1. elementary step SiIN(CH$_{3}$)$_{2}$* → SiN(CH$_{3}$)$_{2}$* + I* on the Si-terminated (210) surface of TiSi (cell with b < c < a): r2SCAN+rVV10//rev-vdW-DF2 (remark: the same calculation in rev-vdW-DF2 missed its lab check) activation energy from the adsorbed reactant 0.06 eV
2. a Si dangling bond (backed by two C and one N) near the interface of nitrided SiO2 on 4H-SiC(11-20), 0.6 Å into the 4H-SiC from interface 2, total charge 0, reaction: Si-H → bare Si + H in a nearby bond: r2SCAN (remark: one path at one site in one model; the bonds that change differ from those named; only H's modes are counted; the same calculation in HSE06 missed its lab check) ΔE$_{ZPE}$‡ (forward, H) -0.061 eV, ZPE correction to E$_{a}$,fwd with D in place of H -0.043 eV, zero-point shift of the backward barrier, protium -0.083 eV, ZPE correction to the reverse activation energy (D) -0.059 eV, zero-point energy correction to the reaction energy, with hydrogen 0.022 eV, ZPE correction to the reaction energy (D) 0.016 eV
3. tetragonal (P42/nmc) ZrO2 with Dy on 12.5% of the cation sites and compensating vacancies on 3.12% of the O sites, stress-free, one quasi-random Zr28Dy4O62 cell: r2SCAN+rVV10 ECN of Dy 7.8, mean bond distance of Dy to its bonded neighbours 2.342 Å, ECN of Zr 6.7, mean bond distance of Zr to its bonded neighbours 2.155 Å, ECN of O 3.5, mean bond distance of O to its bonded neighbours 2.173 Å
4. the aqueous cleavage of the Si-C bond of Si(OH)3-CH3 (a cluster model of a low-k organosilicate) by acid hydrolysis with H3O⁺, 3 further explicit waters, etchant at 1 mol/L, dissociative path: LC-ωPBE-D3(BJ)/SMD//B3LYP-D4 (remark: this method missed its lab check; the change with temperature is unreliable; probably too high, as the hydronium must stay beside the bond) log₁₀(k$_{TST}$/s⁻¹) per bond (80 °C, [etchant] = 1 M) -15.4, log₁₀(k$_{TST}$/s⁻¹) per bond (160 °C, [etchant] = 1 M) -12.0
5. the reaction Ru(PhEt)(chd)* + O* → Ru(PhEt)* + cyclo[CH(O)CH2CH2CHCHCH]* on Ru(0001), PhEt: ethylbenzene, chd: 1,3-cyclohexadiene: harmonic transition-state theory on optB88-vdW//rev-vdW-DF2 (remark: the same calculation in rev-vdW-DF2 missed its lab check on barriers; the path may rise further; only an estimate, as no saddle converged) common logarithm of the rate constant of the forward reaction in s⁻¹ per site, at 200 °C and unit coverages 2.0, common logarithm of the rate constant of the forward reaction in s⁻¹ per site, at 300 °C and unit coverages 3.8, common logarithm of the rate constant of the forward reaction in s⁻¹ per site, at 400 °C and unit coverages 5.1, log10 of the reverse rate coefficient in s⁻¹ per surface site at 300 °C, for unit coverages of the reacting species -8.5
6. TiO$_{2}$ in the rutile structure with Al on 2 of the Ti sites and 1 O site left vacant in 8 formula units, most stable configuration found, (110)-oriented film, -1% in-plane biaxial strain, Cm symmetry: HSE06 on r2SCAN+rVV10 geometries (remark: not checked against measurements) calculated VBM–CBM gap 3.81 eV
7. (10$\bar{1}$4)-oriented MgCl$_{2}$ surface, ligand transfer Cl* + Al(CH3)3 → CH3* + AlCl(CH3)2, which hands CH3 to a top Mg atom (originally bonded to 5 Cl), 1.56 nm^2 surface supercell: HSE06-D3(BJ)//r2SCAN+rVV10 (remark: not checked against measurements) adsorption energy of the reactant in the initial state, negative when bound -1.20 eV, overall reaction energy, separated reactants to separated products 0.92 eV
8. amorphous InGaZnO_x (In/Ga/Zn molar ratio 3/1/2), O atom (bonded to 3 In; to 3 In and 1 Ga without the defect; 2.21 Å from the defect) at an O vacancy (charge +2; the missing O was bonded to 4 In; nearest metals In at 2.0 Å, In at 2.3 Å, In at 2.4 Å, In at 2.4 Å and Ga at 3.3 Å): r2SCAN (remark: not checked against measurements; a learned potential made the glass; includes a lasting rearrangement of the glass; without the cell's charged background, about 0.2 eV higher per unit of positive charge; with the core hole its sign may differ) initial-state oxygen 1s core-electron binding energy minus its mean value in the film without defects 0.01 eV, initial-state contribution to the O 1s binding energy shift, referenced to the same atom with no defect present -0.60 eV
9. a-InGaZnO$_{4}$ model prepared by cooling at 270 K/ps, Ga atom (bonded to 5 O; 3.88 Å from the defect) at an O vacancy holding two H (charge 0; as two H on metals; the missing O was bonded to 3 Zn; nearest metals Zn at 1.6 Å, Zn at 2.1 Å, Zn at 2.3 Å, Zn at 3.1 Å and In at 3.7 Å): HSE06 on r2SCAN geometries (remark: such values missed their lab check; a learned potential made the glass) ⁷¹Ga quadrupole coupling constant (C_Q) 10.0 MHz
10. HNMe2 adsorbed on bare Ti(0001), coverage 0.84 per nm², intact: r2SCAN+rVV10 (remark: the slab's magnetism is unchecked; the slab's magnetism is probably much exaggerated) surface deformation energy 0.19 eV, energy cost of distorting the adsorbate from its free geometry to its adsorbed geometry 0.03 eV, interaction energy of the deformed adsorbate and surface -1.37 eV, non-local van der Waals contribution to the adsorption energy -0.27 eV
11. OH-terminated m-HfO$_{2}$($\bar{1}$11) (terminal OH: 2.3 nm⁻², bridging OH: 2.3 nm⁻²), surface Hf atom (bonded to 6 O, and to O of the adsorbate; 1.8 Å below the adsorbate-free surface's top heavy atom) beside intact adsorbed acetic acid, areal coverage of 0.76 per square nanometer: r2SCAN ΔSCF on r2SCAN+rVV10 geometries (remark: its lab check passed, but had no case like this; at best metastable, as a reacted form is lower; less sure for a transition metal in a compound) XPS chemical shift of Hf 4f7/2 from the substrate component 0.20 eV, initial-state Hf 4f7/2 chemical shift referenced to the substrate signal 0.12 eV, final-state contribution to the Hf 4f7/2 core-level shift relative to the substrate peak 0.08 eV
12. AlN, interstitial Li atom, in the lowest-energy configuration along its migration path: PBEsol (remark: not checked against measurements) Ω$_{rel}$ for q = +1 with E$_{F}$ at the valence-band maximum 4.3 Å3, V$_{rel}$ (q = +1, E$_{F}$ = CBM) 10.9 Å3
13. Re(0001) + 3.8 F nm⁻² (terrace), etch step *ReF + *F → ReF2(g) (the Re is an adatom, and takes F from the terrace), 1.05 nm^2 surface supercell: rev-vdW-DF2//r2SCAN+rVV10 (remark: not checked against measurements; the open-shell product is less sure) max_(i<j) (E$_{j}$ − E$_{i}$) along the reaction path, including desorption 5.70 eV
14. zinc blende Al0.75Sc0.25N with Mg on 12.5% of the cation sites and compensating vacancies on 4.17% of the N sites, stress-free, one quasi-random Al30Sc12Mg6N46 cell: PBEsol (remark: not checked against measurements) E − E$_{wz}$ 106.3 meV per formula unit
15. [Ga(CH$_{4}$N$_{2}$S)(H$_{2}$O)$_{5}$]³⁺ dissolved in water, octahedral, singlet, ligand bound by 1 S; ligand, in any protonation state: thiourea: B3LYP-D4/C-PCM with 12 explicit outer waters average Ga–S(ligand) bond length 2.401 Å, average gallium–water bond length 2.023 Å, n$_{HB}$ donated to outer-shell waters 13, H-bond count with outer waters (solute as acceptor) 0.00
16. gaseous TeH⁻, singlet, anion of: tellurium monohydride: ωB97X-D3(BJ) distance between Te and H 1.661 Å